- Pb4SSeTe2 (#12): DFT-PBEsol Debye temperature from elastic constants 198.2 K
- SnSiC2 (P-6m2): rVV10 lattice parameter a 3.404 angstrom, c-axis length 7.167 angstrom, crystallographic density Dx 3.945 g/cm^3, average distance from each atom to its closest neighbor 1.965 angstrom, mean Sn–neighbor distance (3 nearest neighbors) 1.965 angstrom
- θ-Al2O3 (C2/m), (110) surface, 11.4 Å film: HSE06@PBE VBM depth below vacuum 7.83 eV
- Sc2In2AlGaN6 (#8): MACE-MPA-0 (machine-learned potential) B0 129 GPa
- Sb4Se3Te3 (Pm), sheet, 1 layer: PBE+D3(BJ) (remark: doubtful) electron affinity χ 4.15 eV
- Cs2KScV2O8 (#156): CHGNet 0.3.0 (machine-learned potential) B0 46 GPa
- ordered GaP0.5Sb0.5(11-20) surface (#156), 6.1 Å film: DFT-PBE (remark: doubtful: it includes the strain energy of another functional's geometry) surface energy σ 0.43 J m⁻²
- In2NP (#156): DFT-PBEsol lattice parameter a 3.813 angstrom, c-axis length 6.367 angstrom, crystallographic density Dx 5.687 g/cm^3, average distance from each atom to its closest neighbor 2.262 angstrom, minimum interatomic distance 2.160 angstrom
- zinc-blende GaSb (F-43m), (110) surface, 10.8 Å film: DFT-HSE06 electron affinity χ 3.80 eV [expt.: electron affinity = 4.06 eV (single crystal, (110) face, photoelectric threshold minus gap)]
- Rb2CdHgF6 (Fm-3m): DFT-PBE crystallographic density Dx 5.220 g/cm^3, average distance from each atom to its closest neighbor 2.448 angstrom, lattice parameter a 9.129 angstrom, mean Cd–neighbor distance (6 nearest neighbors) 2.244 angstrom, mean Hg–neighbor distance (6 nearest neighbors) 2.321 angstrom
- 2H-SnS2 (#164), sheet, 4 layers: DFT (LDA) VBM depth below vacuum 6.88 eV [expt.: SnS2 (P-3m1): ionisation energy = 6.54 eV]
- AlB3N4(11-20) surface (#156), 6.8 Å film: DFT-HSE06 VBM depth below vacuum 6.16 eV